When an N atom (bonded to 4 Ga at 1.94 to 1.97 Å; 5.9 Å into the GaN from the interface at the N face (000-1) of GaN) in a stack of Si₃N₄ on the polar planes of GaN is calculated with PBEsol ΔSCF on HSE06 geometries (remark: atoms' shifts narrowly missed their lab check; one small model of the interface), the core-level N 1s binding-energy shift (relative to the mean line inside the GaN) is 0.01 eV, the initial-state part of the N 1s shift (relative to the mean line inside the GaN) is 0.01 eV and the final-state (screening) part of the N 1s shift (relative to the mean line inside the GaN) is 0.00 eV. We ran B2GP-PLYP-D3(BJ)//ωB97X-D3(BJ) on the gas-phase dissociative ionization e⁻ + Si(nPr)Cl3 → Si(nPr)Cl2 + Cl⁺ + 2 e⁻ (remark: not checked against measurements) and found that its thermochemical threshold energy at 0 K is 17.62 eV. When S at the Σ9 (221)[1-10] symmetric tilt grain boundary in fcc Rh (substituting on the most compressed Rh site, one solute atom per 0.87 nm²) is calculated with DFT (r2SCAN) (remark: this method missed its lab check), the segregation energy from a substitutional site in bulk Rh (negative if bound) is -0.08 eV. When the gas-phase ligand exchange Ru(C2H5)Cp(CO)2 + Al(CH3)3 → Ru(CH3)Cp(CO)2 + Al(C2H5)(CH3)2 is calculated with ωB97X-D3(BJ), the Ru-C distance (reacting bond in the first reactant) is 2.13 Å, the Ru-C Mayer bond order (reacting bond in the first reactant) is 0.91, the Hirshfeld charge on the Ru in the first reactant is 0.33 e, the Al-C distance (reacting bond in the second reactant) is 1.96 Å, the Al-C Mayer bond order (reacting bond in the second reactant) is 1.05 and the Hirshfeld charge on the Al in the second reactant is 0.59 e. When gaseous Si(CF3)3 (name: tris(trifluoromethyl)silicon) is calculated with B2GP-PLYP-D3(BJ)//ωB97X-D3(BJ), the adiabatic electron affinity is 3.55 eV. We ran hybrid DFT (HSE06) on Pd replacing Si (Pd(Si)) in β-silicon nitride (remark: less sure for a partly filled d or f shell; the host's gap may be too narrow) and found that its transition level above valence band (+1/0) is 0.38 eV, its transition level below conduction band (+1/0) is 5.39 eV, its transition level above valence band (0/-1) is 1.43 eV, its transition level below conduction band (0/-1) is 4.34 eV, its transition level above valence band (-1/-2) is 2.66 eV and its transition level below conduction band (-1/-2) is 3.10 eV. We ran DFT (r2SCAN) on Sb substituting on the Si site at the (211) twin interface in C11b-type WSi₂ (most compressed Si substitutional site, solute coverage 1/0.85 nm⁻²) (remark: not checked against measurements) and found that its segregation energy from a substitutional site in bulk WSi2 (negative if bound) is 0.67 eV. We ran r²SCAN+rVV10 on 4-atom In nucleus on a Co(0001) substrate (no chemical reaction with the support) (remark: this method missed its lab check) and found that its energy of the heaped or upright form less the flat-lying form is 0.90 eV. We ran r²SCAN with HSE06 band edges on Bi on Al's site in wurtzite AlN (P63mc) (remark: such peaks were too low in GaN) and found that its emission peak if radiative (electron capture at charge +1) is 2.29 eV. When the gas-phase dissociative ionization e⁻ + TeH(SiH3) → Te(SiH3)⁺ + H + 2 e⁻ is calculated with B2GP-PLYP-D3(BJ)//ωB97X-D3(BJ) (remark: not checked against measurements), the thermochemical threshold energy at 0 K is 11.09 eV. We ran ωB97M-V//r²SCAN+rVV10 on the reaction O-H* + Ru(C6H6)(chd) → O-Ru(chd)(C6H6·H)* (Ru(C6H6)(chd) = (benzene)(1,3-cyclohexadiene)ruthenium) on SiOCH model surface of methylated a-SiO₂ (2.8 Si-CH₃/nm², 1.4 OH/nm²) (1.45 nm² surface unit cell) (remark: not checked against measurements; one patch of a glass that a learned potential made; the slab may have a lower form) and found that its reaction energy (from the separated reactants to the adsorbed products) is 0.00 eV. We ran DFT (r2SCAN) on an added Co atom in a-HfO₂ (total cell charge 0, mean over cells of the lowest-energy site) (remark: not checked against measurements; a learned potential made the glass; the glass settled further in some cells) and found that its solution energy (against bulk Co) is 2.15 eV and its solution energy (against a free Co atom) is -2.47 eV.